[r²SCAN+D4] NbOCl2 (space group C2) (remark: without LO-TO splitting): maximum zone-center phonon frequency (no LO-TO splitting) = 552 1/cm
[r²SCAN] KSrSb (space group Pnma): theoretical density = 3.43 g/cc, energy relative to competing phases = -45 meV atom⁻¹, atomization energy per atom = 2.72 eV atom⁻¹
[PBEsol] KLaGe4 (space group P-3m1): resistivity of a square wire of width 8 nm at 300 K = 124.3 μΩ·cm
[r²SCAN] perovskite ThTaN3: formation enthalpy = -1.48 eV atom⁻¹
[r²SCAN+rVV10] HgGa2Se2 (mercury gallium selenide) (space group No. 187): theoretical density = 6.33 g/cc, atomization energy per atom = 2.94 eV atom⁻¹
[r²SCAN] intermetallic ScZrAl (space group No. 194): formation enthalpy = -0.36 eV atom⁻¹
[RPBE against the same mixture] WCoB (tungsten cobalt boride) (space group No. 62), compare: mixture: RPBE formation energy with respect to the mixture of competing phases = -43 meV atom⁻¹
[PBEsol] Rb2PdO2 (rubidium palladium oxide) (space group No. 71): cell volume per atom = 17.5 Å3/atom
[PBEsol, from the optical spectrum] LuCoNi3P2 (space group Pmn21), wavelength: 633, thickness: 10: free-carrier plasma frequency ωp = 2.64 eV
[r²SCAN+rVV10] sodium zirconate (space group No. 12): net spin moment = 0.00 μ_B/atom
[r²SCAN+rVV10] LaAu2Si2 (lanthanum gold silicide) (space group No. 139): formation enthalpy = -0.70 eV atom⁻¹
[r²SCAN+rVV10] InSb2Se4Br (space group No. 12): hole effective mass in the heaviest direction = 1.99 m_e, vertical energy spacing from the valence band edge to the next band below = 0.39 eV, minimum interband spacing to the next-higher band over near-edge electron states = 0.13 eV, minimum splitting between the top two valence bands near the VBM = 0.08 eV, hole effective mass averaged in the layer plane = 0.64 m_e
[r²SCAN+rVV10] LiGaPo2 (space group No. 33): formation enthalpy = -0.48 eV atom⁻¹
[r²SCAN] intermetallic NaGa3 (space group No. 119): formation enthalpy = -0.08 eV atom⁻¹
[r²SCAN with spin-orbit coupling] NaBaLaI6 (space group P3): r2SCAN spin splitting at the conduction band minimum = 0.000 meV, valence-band-edge spin splitting calculated with r²SCAN = 0.000 meV, Rashba parameter at the conduction band minimum (r2SCAN) = 0.00 eV Å, r2SCAN Rashba coefficient αR at the valence band maximum = 0.02 eV Å, valley splitting Δv of the valence band edge at the r²SCAN level = 0.000 meV
[r²SCAN] PtGeP (space group No. 198): net spin moment = 0.00 μ_B/atom